Simulation summary

amorphous 42.9ZnO-19Ga2O3-29.8SnO2-8.3GeO2 (mol%) was studied in r²SCAN+rVV10 (remark: a learned potential made the glass), where its dens. equals 5.741 g/cm³, its modulus of elasticity in tension equals 108 GPa, its average coordination number of the cations equals 4.86, its mean bond length ⟨d⟩ equals 1.972 Å and its formation energy E_f equals -1.78 eV/atom. amorphous 71.8HfO2-21.8Y2O3-6.4Ta2O5 (mol%) was studied in r²SCAN+rVV10 (remark: a learned potential made the glass), where its dens. equals 7.996 g/cm³, its modulus of elasticity in tension equals 129 GPa, its average coordination number of the cations equals 6.45, its mean bond length ⟨d⟩ equals 2.170 Å and its formation energy E_f equals -3.72 eV/atom.